{"formula": "Ga3Te2Se", "sg": "Cm", "case": "sheet, 1 layer", "xc": "PBEsol+D3(BJ)", "E_vac − E_VBM [eV]": 5.15}
{"formula": "ordered Ge₀.₅Si₀.₅O₂ (100)", "sg": "#5", "case": "4.2 Å slab", "xc": "HSE06@PBE", "E_vac − E_VBM [eV]": 9.55}
{"formula": "AlAs (110)", "case": "6.0 Å slab", "xc": "HSEsol", "E_vac − E_VBM [eV]": 5.87, "experiment": "AlAs (F-43m): ionisation energy = 6 eV"}
{"formula": "InSe", "sg": "#160", "case": "two-dimensional (2D) nanosheet, 3 monolayers", "xc": "PBEsol+D3(BJ)", "E_vac − E_VBM [eV]": 5.43}
{"formula": "BaS (11-20)", "sg": "#194", "case": "10.9 Å slab", "xc": "DFT (PBEsol)", "E_vac − E_VBM [eV]": 3.98, "experiment": "BaS (cubic, Fm-3m): ionisation energy = 4.9 eV (298 K, photoelectric threshold)"}
{"formula": "CdO (001)", "sg": "#225", "case": "7.1 Å slab", "xc": "r2SCAN meta-GGA", "E_vac − E_VBM [eV]": 4.99}
{"formula": "ordered Sc₀.₇₅In₀.₂₅N (010)", "sg": "#11", "case": "6.5 Å slab", "xc": "SCAN", "E_vac − E_VBM [eV]": 4.26}
{"formula": "ilmenite TiFeO₃ (0001)", "sg": "#148", "case": "9.2 Å slab", "xc": "HSEsol", "remark": "doubtful: this k-mesh is coarse for a metal", "E_vac − E_VBM [eV]": 4.69}
{"formula": "GeBiSbSe₄", "case": "two-dimensional (2D) nanosheet", "xc": "r2SCAN+rVV10", "remark": "doubtful", "E_vac − E_VBM [eV]": 4.91}
{"formula": "ordered AlP₀.₇₅As₀.₂₅ (010)", "sg": "#8", "case": "5.9 Å slab", "xc": "PBE+D3(BJ)", "E_vac − E_VBM [eV]": 5.51}
{"formula": "In₄Ga₂Se₅S", "sg": "#8", "case": "two-dimensional (2D) nanosheet, 2 monolayers", "xc": "PBE+D3(BJ)", "remark": "doubtful", "E_vac − E_VBM [eV]": 5.70}
{"formula": "InSb (110)", "case": "6.9 Å slab", "xc": "DFT-LDA", "E_vac − E_VBM [eV]": 4.77, "experiment": "ionisation energy = 4.77 eV (single crystal, (110) face, photoelectric threshold)"}